MgPdSn (space group F-43m); PBEsol + spin-orbit coupling; phonon energy below which half of the resistivity at 77 K lies 10 meV
ordered SrSnAs0.5P0.5 (space group P4mm); PBEsol + spin-orbit coupling; phonon energy below which half of the resistivity at 77 K lies 8.3 meV